Calculated properties

1. MgCd2ZnO4 [Imma], Cd on Zn's site, in the growth that favours it most: r2SCAN with HSE06 band edges formation energy at the VBM for charge state 0 0.07 eV
2. Cu6SnWSe8 [F-43m], antisite tungsten on the tin sublattice: r2SCAN with HSE06 band edges (remark: further charges may be stable) number of unpaired electrons (q = +2) 0.00, number of unpaired electrons (q = +1) 1, number of unpaired electrons (q = 0) 2
3. SnB2O3F2 [P31m], fluorine monovacancy, defect formation energy minimized over growth conditions: r2SCAN+rVV10 with HSE06 band edges (remark: further charges may be stable) formation energy at the VBM for charge state +1 -1.91 eV, formation energy at the VBM for charge state 0 2.35 eV, formation energy at the VBM for charge state -1 6.20 eV
4. NaZnP [P4/nmm], carbon atom occupying a phosphorus lattice site, defect formation energy minimized over growth conditions: r2SCAN with HSE06 band edges ΔHf (EF = E_VBM + Eg/2) 2.49 eV
5. Cu2CdGeTe3S [Cm], cadmium monovacancy: r2SCAN+rVV10 with HSE06 band edges charge-state transition level (0/1-) referenced to the VBM 0.03 eV, charge-state transition level (0/1-) under the CBM 0.73 eV, charge-state transition level (1-/2-) referenced to the VBM 0.11 eV, charge-state transition level (1-/2-) under the CBM 0.65 eV
6. CaReO4Cl·2H2O [Cmcm], (001) surface, ending in O over CaReO2Cl, from the bulk band edges: HSE06 conduction band minimum below the vacuum level 3.47 eV
7. Pb3Bi2Se2S4 [R-3m]: r2SCAN+rVV10 exfoliation energy per unit area 18.5 meV/Å², exfoliation energy 25 meV per atom, monolayer ionization potential 5.87 eV, electron affinity of the monolayer 4.95 eV
8. diamond cubic Si, defect pair of substitutional phosphorus and a native silicon interstitial: HSE06 (remark: P_Si–Si_i(0) has rearranged away from the named sites) binding energy (positive = bound) for P_Si^{1+} + Si_i^{1-} -> (P_Si–Si_i)^{0} 1.29 eV